DFT results

Crystal  Space group  Case  Theory  Remark  Result
ordered ZnS<sub>0.75</sub>Se<sub>0.25</sub>  Pm  uniaxial strain ε = -0.75% along [001]  Stillinger-Weber (force field)  -  E<sub>strain</sub> 0.318 meV per atom; uniaxial tensile stress (negative in compression) -0.631 GPa
h-BN  P6<sub>3</sub>/mmc  biaxially strained by -1.5% in the (0001) plane  rev-vdW-DF2  -  E<sub>strain</sub> 14.39 meV per atom; ⟨σ<sub>∥</sub>⟩ (tension positive) -17.51 GPa
Ge1 O4 Ti1  Cmmm  (001)-plane biaxial strain: +1.6%, cell clamped out of plane  optB88-vdW  -  E<sub>strain</sub> 6.588 meV per atom; ⟨σ<sub>∥</sub>⟩ (tension positive) 6.131 GPa
Cu1 La1 Nd1 O4  I4mm  uniaxial strain ε = -1.6% along [110]  MACE-MPA-0 (machine-learned potential)  -  E<sub>strain</sub> 2.737 meV per atom; uniaxial tensile stress (negative in compression) -3.831 GPa
FeNiSi2  P21  -1.5% biaxial strain in the (001) plane  DFT-LDA  -  E<sub>strain</sub> 6.565 meV per atom; ⟨σ<sub>∥</sub>⟩ (tension positive) -6.821 GPa
InSbSe2Te  R3m  -1% biaxial strain in the (0001) plane  MACE-MPA-0+D3(BJ) (machine-learned potential)  -  E<sub>strain</sub> 1.202 meV per atom; ⟨σ<sub>∥</sub>⟩ (tension positive) -0.717 GPa
Mg2ZnO3  Immm  -1% biaxial strain in the (010) plane  PET-MAD-S 1.6 (machine-learned potential)  -  E<sub>strain</sub> 1.829 meV per atom; ⟨σ<sub>∥</sub>⟩ (tension positive) -3.205 GPa
PbSrTi2O6  P4mm  +3% uniaxial strain along [110]  rVV10  -  E<sub>strain</sub> 7.916 meV per atom; uniaxial tensile stress (negative in compression) 6.847 GPa
Cd1 Mg1 O6 W2  Pmn2<sub>1</sub>  (010)-plane biaxial strain: -3.6%, cell clamped out of plane  PET-OMAD-S (machine-learned potential)  -  E<sub>strain</sub> 42.09 meV per atom; ⟨σ<sub>∥</sub>⟩ (tension positive) -18.22 GPa
P2Se3  -  sheet, +1% uniaxial strain in its plane, at right angles to a shortest lattice vector  GGA-PBEsol  -  E<sub>strain</sub> 0.552 meV per atom; uniaxial stress (tension positive) 0.387 N/m
Ag1 Al1 Mo2 O8  P2  (001)-plane biaxial strain: -4.5%, cell clamped out of plane  MACE-MPA-0 (machine-learned potential)  -  E<sub>strain</sub> 46.36 meV per atom; ⟨σ<sub>∥</sub>⟩ (tension positive) -16.07 GPa
Mo1 S8 Sn3  R-3m  (11-20)-plane biaxial strain: -3.6%, cell clamped out of plane  MACE-MPA-0 (machine-learned potential)  -  E<sub>strain</sub> 18.97 meV per atom; ⟨σ<sub>∥</sub>⟩ (tension positive) -4.106 GPa
Al2 Ga2 In1 N5  R3m  biaxially strained by -0.8% in the (11-20) plane  PET-OMat-S (machine-learned potential)  -  E<sub>strain</sub> 1.854 meV per atom; ⟨σ<sub>∥</sub>⟩ (tension positive) -3.032 GPa
As2 Mg4 O9  P-3c1  biaxially strained by -1.2% in the (0001) plane  PET-OMAD-S (machine-learned potential)  -  E<sub>strain</sub> 3.396 meV per atom; ⟨σ<sub>∥</sub>⟩ (tension positive) -4.606 GPa
Mn2 O6 Ti1 Zr1  R3  biaxially strained by +2.4% in the (0001) plane  MACE-MPA-0 (machine-learned potential)  not the ground state  E<sub>strain</sub> 13.57 meV per atom; ⟨σ<sub>∥</sub>⟩ (tension positive) 7.380 GPa
ScGaN2  R-3m  +1% biaxial strain in the (0001) plane, other dimensions held  PET-OMat-S (machine-learned potential)  -  E<sub>strain</sub> 3.360 meV per atom; ⟨σ<sub>∥</sub>⟩ (tension positive) 4.970 GPa
Mo1 O8 Pb2 W1  I-4  uniaxial strain ε = -3% along [110]  PET-OMat-S (machine-learned potential)  -  E<sub>strain</sub> 3.918 meV per atom; uniaxial tensile stress (negative in compression) -2.696 GPa
S1 Se2 Te1 Zn4  Pmm2  uniaxially strained by +2% along [100], zero transverse strain  vdW-DF-cx  -  E<sub>strain</sub> 2.931 meV per atom; uniaxial tensile stress (negative in compression) 2.025 GPa
PdNi3  Cmmm  -3.6% biaxial strain in the (100) plane  MACE-MPA-0 (machine-learned potential)  -  E<sub>strain</sub> 36.68 meV per atom; ⟨σ<sub>∥</sub>⟩ (tension positive) -13.47 GPa
Al1 Cl3  C2/m  uniaxial strain ε = +0.5% along [010]  PBEsol+D3  -  E<sub>strain</sub> 0.119 meV per atom; uniaxial tensile stress (negative in compression) 0.361 GPa
C5 Hf6  C2/m  (001)-plane biaxial strain: +2.4%, cell clamped out of plane  PET-MAD-S 1.6 (machine-learned potential)  -  E<sub>strain</sub> 21.01 meV per atom; ⟨σ<sub>∥</sub>⟩ (tension positive) 9.800 GPa
Ti4CN3  Cmmm  +1% biaxial strain in the (100) plane, other dimensions held  SevenNet-l3i5 (machine-learned potential)  -  E<sub>strain</sub> 3.916 meV per atom; ⟨σ<sub>∥</sub>⟩ (tension positive) 6.315 GPa
Ge1 P4 Si1 Zn2  Pc  biaxially strained by +3.6% in the (010) plane  PET-OMat-S+D3(BJ) (machine-learned potential)  -  E<sub>strain</sub> 26.74 meV per atom; ⟨σ<sub>∥</sub>⟩ (tension positive) 5.854 GPa
InGaP2  P3m1  -2% uniaxial strain along [1-100]  GFN1-xTB (tight binding)  -  E<sub>strain</sub> 2.470 meV per atom; uniaxial tensile stress (negative in compression) -1.669 GPa